| crystal | symmetry | system | experiment | theory | result |
|---|---|---|---|---|---|
| Co6Pd | C2/m | -3% biaxial strain in the (100) plane | - | r2SCAN+rVV10 | near-Fermi-level density of states (DOS, window half-width ≈ 0.2 eV) 0.838 states/eV per atom; spin polarisation in the vicinity of the Fermi level -71.39 %; maximum spin magnetic moment on a single atom 1.926 μB |
| NbWS$_2$Se$_2$ | - | freestanding sheet | - | PBEsol | near-Fermi-level density of states (DOS, window half-width ≈ 0.2 eV) 0.614 states/eV per atom |
| hexagonal VSSe | P$\bar{6}$m2, No. 187 | under biaxial strain of +1% in the (0001) plane | - | r2SCAN+rVV10 | near-Fermi-level density of states (DOS, window half-width ≈ 0.2 eV) 0.233 states/eV per atom; spin polarisation in the vicinity of the Fermi level -29.85 %; maximum spin magnetic moment on a single atom 1.048 μB |
| rock-salt ZrN | - | - | - | revPBE | near-Fermi-level density of states (DOS, window half-width ≈ 0.2 eV) 0.343 states/eV per atom; mean carrier speed at the Fermi energy 9.964 10⁵ m/s |
| orthorhombic PdPtGe$_2$ | Pmn2$_1$, No. 31 | constrained to the PdNiGe$_2$ lattice | - | rSCAN | near-Fermi-level density of states (DOS, window half-width ≈ 0.2 eV) 0.242 states/eV per atom |
| CaCu5-type LaCu$_5$ | - | - | - | LDA | near-Fermi-level density of states (DOS, window half-width ≈ 0.2 eV) 0.671 states/eV per atom |
| orthorhombic CoNiGeSi | Pmc2$_1$, No. 26 | +3% [100] uniaxial strain, lateral dimensions fixed | - | r²SCAN | near-Fermi-level density of states (DOS, window half-width ≈ 0.2 eV) 0.299 states/eV per atom |
| cubic LiMg$_2$Hg | Fm$\bar{3}$m, No. 225 | - | - | vdW-DF-C09 | near-Fermi-level density of states (DOS, window half-width ≈ 0.2 eV) 0.236 states/eV per atom; mean carrier speed at the Fermi energy 11.80 10⁵ m/s; Voigt–Reuss–Hill shear modulus 35.42 GPa; Young's modulus (Voigt–Reuss–Hill average) 88.57 GPa; C11 80.59 GPa; C12 48.34 GPa |
| Nb$_2$CAs MAX phase | P6$_3$/mmc, No. 194 | under biaxial strain of -0.75% in the (0001) plane | - | r²SCAN | near-Fermi-level density of states (DOS, window half-width ≈ 0.2 eV) 0.343 states/eV per atom; energy relative to the unstrained structure 1.929 meV atom⁻¹; avg. in-plane stress (+ = tension) -2.574 GPa |
| trigonal Rb$_5$Hg$_3$ | P3m1, No. 156 | - | - | r2SCAN+D4 | near-Fermi-level density of states (DOS, window half-width ≈ 0.2 eV) 0.601 states/eV per atom |
| diamond-cubic Ge | - | - | shear modulus 54.5 GPa (isotropic aggregate from single-crystal elastic constants), Young's modulus 141 GPa (single crystal), C11 129.2 GPa (diamond, single crystal), C12 47.9 GPa (diamond, single crystal), C44 66.66 GPa (single crystal, 298 K) | PBEsol | near-Fermi-level density of states (DOS, window half-width ≈ 0.2 eV) 0.018 states/eV per atom; Voigt–Reuss–Hill shear modulus 48.07 GPa; Young's modulus (Voigt–Reuss–Hill average) 116.6 GPa; C11 114.8 GPa; C12 43.98 GPa; C44 59.01 GPa |
| tetragonal PbBi | P4/mmm, No. 123 | under biaxial strain of -3% in the (110) plane, other dimensions fixed | - | PBE | near-Fermi-level density of states (DOS, window half-width ≈ 0.2 eV) 0.514 states/eV per atom; mean carrier speed at the Fermi energy 11.26 10⁵ m/s; avg. in-plane stress (+ = tension) -3.277 GPa |
| AuInSe2 | P3m1 | - | - | AM05 | near-Fermi-level density of states (DOS, window half-width ≈ 0.2 eV) 0.174 states/eV per atom |
| 1T-TiTe$_2$ | P$\bar{3}$m1, No. 164 | - | - | r2SCAN+rVV10 | near-Fermi-level density of states (DOS, window half-width ≈ 0.2 eV) 0.397 states/eV per atom; mean carrier speed at the Fermi energy 4.024 10⁵ m/s |
| VCl3 | - | sheet, +4.5% biaxial strain in its plane | - | r²SCAN | near-Fermi-level density of states (DOS, window half-width ≈ 0.2 eV) 0.576 states/eV per atom; spin polarisation in the vicinity of the Fermi level 100 %; maximum spin magnetic moment on a single atom 1.951 μB |
| Nb2Zr2N3 | I4/mmm | +2.4% uniaxial strain along [110] | - | LDA (VWN) | near-Fermi-level density of states (DOS, window half-width ≈ 0.2 eV) 0.475 states/eV per atom |